Calculations on BaNiIn (P21/m) with r2SCAN+rVV10 yield a lightness in the CIE L*a*b* color space of 76, a CIE 1976 a* coordinate of -3, a colour coordinate b* of 7 and a chroma (C*ab) of 7.
With r2SCAN, we obtain for Sc4Ag3Al (P4/mmm) a lightness in the CIE L*a*b* color space of 74, a CIE 1976 a* coordinate of 4, a colour coordinate b* of 3 and a chroma (C*ab) of 5.
Calculations on Sc3P2 (Pnma) with r2SCAN yield a lightness in the CIE L*a*b* color space of 61, a CIE 1976 a* coordinate of 3, a colour coordinate b* of -9 and a chroma (C*ab) of 9.
With r2SCAN, we obtain for Ti2AsN (R3m) a lightness in the CIE L*a*b* color space of 76, a CIE 1976 a* coordinate of 1, a colour coordinate b* of 2 and a chroma (C*ab) of 2.
With r2SCAN, we obtain for Pt9Sn2Bi (P4/mmm) a lightness in the CIE L*a*b* color space of 82, a CIE 1976 a* coordinate of 1, a colour coordinate b* of 1 and a chroma (C*ab) of 2.
Calculations on ZrTi2Ir3 (P4/mmm) with r2SCAN yield a lightness in the CIE L*a*b* color space of 81, a CIE 1976 a* coordinate of -2, a colour coordinate b* of 7 and a chroma (C*ab) of 7.
With r2SCAN, we obtain for LaZr2Pd9 (P4/mmm) a lightness in the CIE L*a*b* color space of 82, a CIE 1976 a* coordinate of -3, a colour coordinate b* of 0.00 and a chroma (C*ab) of 3.
Calculations on NbPtGe (Pnma) with r2SCAN yield a lightness in the CIE L*a*b* color space of 77, a CIE 1976 a* coordinate of 0.00, a colour coordinate b* of 2 and a chroma (C*ab) of 2.
With r2SCAN, we obtain for Ni3AuGe6 (R-3m) a lightness in the CIE L*a*b* color space of 82, a CIE 1976 a* coordinate of -2, a colour coordinate b* of 1 and a chroma (C*ab) of 2.
With r2SCAN+rVV10, we obtain for Sn2BiTe (I4_1/amd) a lightness in the CIE L*a*b* color space of 91, a CIE 1976 a* coordinate of 0.00, a colour coordinate b* of -2 and a chroma (C*ab) of 2.
With r2SCAN, we obtain for Zr4Zn3In (P4/mmm) a lightness in the CIE L*a*b* color space of 79, a CIE 1976 a* coordinate of -1, a colour coordinate b* of 1 and a chroma (C*ab) of 2.
Calculations on ZrAuZn (Immm) with r2SCAN yield a lightness in the CIE L*a*b* color space of 83, a CIE 1976 a* coordinate of 0.00, a colour coordinate b* of 7 and a chroma (C*ab) of 7.
Calculations on ScZrRuRh (P4mm) with r2SCAN yield a lightness in the CIE L*a*b* color space of 74, a CIE 1976 a* coordinate of 3, a colour coordinate b* of 6 and a chroma (C*ab) of 6.
Calculations on Cu10Al3 (P63/m) with r2SCAN yield a lightness in the CIE L*a*b* color space of 88, a CIE 1976 a* coordinate of 2, a colour coordinate b* of 23 and a chroma (C*ab) of 23.
With r2SCAN, we obtain for ScAgSi (Pnma) a lightness in the CIE L*a*b* color space of 78, a CIE 1976 a* coordinate of 1, a colour coordinate b* of 5 and a chroma (C*ab) of 5.
With r2SCAN, we obtain for Mg2Pt4Si3 (Cmce) a lightness in the CIE L*a*b* color space of 78, a CIE 1976 a* coordinate of 3, a colour coordinate b* of 10 and a chroma (C*ab) of 11.